## amorphous mixed oxide of indium, gallium and zinc in the atomic proportions 3:2:1, O atom (bonded to 2 In and 2 Ga at 1.84 to 2.51 Å), sample 4, generated by quenching, no defect introduced
LAK on r²SCAN geometries results
remark: such values missed their lab check; a learned potential made the glass; the sign means little, as η is near 1
¹⁷O C_Q: 3.07 MHz